First-principles data

compound & case & functional & remark & Ga 1s XPS binding energy shift (initial-state approximation) referenced to the mean of all Ga sites in the defect-free film [eV] & initial-state chemical shift of the Ga 1s XPS binding energy from the same atom's defect-free value [eV] \\
\hline
non-crystalline InGaZnO$_{4}$ formed by cooling at 3 kelvin per picosecond & Ga atom (neighbours O at 1.86, 1.86, 2.10 and 2.12 Å; H at 1.61 Å; nearest metal Zn at 3.09 Å; 1.5 Å from the defect) at an O vacancy holding one H (charge +1; as H on metal; the missing O was bonded to 1 In and 2 Ga; nearest metals Ga at 1.5 Å, Ga at 2.0 Å, In at 2.5 Å, In at 3.2 Å and Ga at 3.6 Å) & r2SCAN & not checked against measurements; a learned potential made the glass; includes a lasting rearrangement of the glass; without the cell's charged background, about 0.2 eV higher per unit of positive charge; with the core hole its sign may differ & 0.65 & 0.24 \\
amorphous Ga2O3 & Ga atom (with a share of the trapped electrons; neighbours O at 1.90, 1.92 and 1.95 Å; nearest metal Ga at 2.51 Å; 1.22 Å from the defect) at an O vacancy (charge 0; the missing O was bonded to 3 Ga; nearest metals Ga at 1.2 Å, Ga at 1.9 Å, Ga at 2.5 Å, Ga at 3.3 Å and Ga at 3.4 Å) & r2SCAN & not checked against measurements; a learned potential made the glass; includes a lasting rearrangement of the glass; with the core hole its sign may differ & 0.35 & 0.15 \\
amorphous In-Ga-Zn-O (In:Ga:Zn = 1:2:1) & Ga atom (bonded to 5 O; 2.56 Å from the defect) at interstitial H (charge -1; as a hydroxyl; nearest metals Ga at 2.5 Å, Ga at 2.6 Å, Ga at 2.9 Å, Ga at 3.0 Å and Zn at 3.2 Å) & r2SCAN & not checked against measurements; a learned potential made the glass; metals trap two of the electrons, and in HSE06 such forms are almost never as stable as charge +1; without the cell's charged background, about 0.2 eV higher per unit of positive charge; with the core hole its sign may differ & 0.18 & 0.04 \\